Simulation summary

[r²SCAN] intermetallic ZrNbPd in P4/nmm: Zr 4d contribution to N(EF) in states per eV per Zr atom = 0.73, Nb 4d contribution to N(EF) in states per eV per Nb atom = 0.75, Pd 4d contribution to N(EF) in states per eV per Pd atom = 0.14
[r²SCAN] ZrNiRhGa in I-4m2: Zr 4d contribution to N(EF) in states per eV per Zr atom = 0.23, Ni 3d contribution to N(EF) in states per eV per Ni atom = 0.24, Rh 4d contribution to N(EF) in states per eV per Rh atom = 0.16, Ga 4s contribution to N(EF) in states per eV per Ga atom = 0.004, Ga 4p contribution to N(EF) in states per eV per Ga atom = 0.18